GeSi2O6 (C222), -1% biaxial strain in the (100) plane
functional: LDA
remark: doubtful
hole mass (harmonic mean over directions): 2.618 m_e

Ga5AlN6 (P31m)
functional: PBE
hole mass (harmonic mean over directions): 0.455 m_e

AsMg₆P₃ (R3̄m)
functional: PBEsol
hole mass (harmonic mean over directions): 0.495 m_e

Al₄As₂PSb (Amm2)
functional: vdW-DF2
hole mass (harmonic mean over directions): 0.208 m_e